Calculated properties

Q: What does optB88-vdW//rev-vdW-DF2 give for the reaction CH3OH* → CH3O* + H* on Mo(321) precovered with 3.6 N(CH3)2 per nm² (1.11 nm² cell) (remark: the same calculation in rev-vdW-DF2 missed its lab check on clean surfaces' barriers; any barrier to entering the layer is left out)?
A: The E$_{TS}$ − E(gas-phase reactant) is -0.18 eV.

Q: What does RPBE//rev-vdW-DF2 give for the reaction (CH3)3CNH2* → CH3C(CH2)(CH3)NH2* + H* on Ru(0001) precovered with 1.9 (MeCp) per nm² (1.59 nm² cell) (remark: any barrier to entering the layer is left out)?
A: The E$_{TS}$ − E(gas-phase reactant) is 1.19 eV.

Task: estimate the RPBE//rev-vdW-DF2 result for the reaction Ir(CH2CHCHCH2)(Cp)* → Ir(CH2CHCCH2)(Cp)* + H* on Ir(111) precovered with 7.4 O per nm² (1.61 nm² cell) (remark: any barrier to entering the layer is left out).
Answer: E$_{TS}$ − E(gas-phase reactant) 1.09 eV

Task: estimate the RPBE//rev-vdW-DF2 result for the reaction H2O2* → 2 OH* on Rh(111) precovered with 1.3 hfac per nm² (1.57 nm² cell, hfac: hexafluoroacetylacetonate) (remark: any barrier to entering the layer is left out; the saddle is mainly another motion than the bond's breaking).
Answer: E$_{TS}$ − E(gas-phase reactant) -0.20 eV